DFT results

r²SCAN+rVV10 predicts that Rb3Y2ScSe6 (C2/m) has a mean Bader charge (Rb) of 0.78 e, a mean Bader charge (Y) of 1.97 e, a mean Bader charge (Sc) of 1.84 e and a mean Bader charge (Se) of -1.36 e.

r²SCAN+rVV10 predicts that RbNbBr6 (F-43m) has a mean Bader charge (Rb) of 0.87 e, a mean Bader charge (Nb) of 2.19 e and a mean Bader charge (Br) of -0.51 e.

DFT (r2SCAN) gives MnPd4Al (C2/m) a mean Bader charge (Mn) of 0.89 e, a mean Bader charge (Pd) of -0.71 e and a mean Bader charge (Al) of 1.96 e.

DFT (r2SCAN) gives La2Au3Al6 (P-62m) a mean Bader charge (La) of 1.60 e, a mean Bader charge (Au) of -3.02 e and a mean Bader charge (Al) of 0.98 e.

DFT (r2SCAN) predicts that Au8Al2Sn (C2/m) has a mean Bader charge (Au) of -0.60 e, a mean Bader charge (Al) of 1.99 e and a mean Bader charge (Sn) of 0.78 e.

r²SCAN+rVV10 gives KTlHgSe2 (Pccm) a mean Bader charge (K) of 0.81 e, a mean Bader charge (Tl) of 0.52 e, a mean Bader charge (Hg) of 0.23 e and a mean Bader charge (Se) of -0.78 e.

r²SCAN+U predicts that LiU2O6 (Pnn2) has a mean Bader charge (Li) of 0.91 e, a mean Bader charge (U) of 2.96 e and a mean Bader charge (O) of -1.14 e.

DFT (r2SCAN) gives Sr2Pt3Zn4Ga (P-4m2) a mean Bader charge (Sr) of 1.42 e, a mean Bader charge (Pt) of -1.25 e, a mean Bader charge (Zn) of 0.23 e and a mean Bader charge (Ga) of -0.01 e.